- monoclinic ZrO2 in P21/c, Ge on Zr's site next to interstitial O, charge +1, spin 1/2, about C1 symmetry, nucleus: Zr with 8 O at 2.07 to 2.83 Å, 2.21 Å from the atom with the most spin: HSE06 (remark: the isotropic part is numerically unsure by about 3 MHz; the isotropic part lacks core polarization) zirconium-91 principal hyperfine coupling (smallest in magnitude) 0.52 MHz, zirconium-91 principal hyperfine coupling (intermediate in magnitude) 0.79 MHz, ⁹¹Zr principal hyperfine coupling constant of largest magnitude -3.24 MHz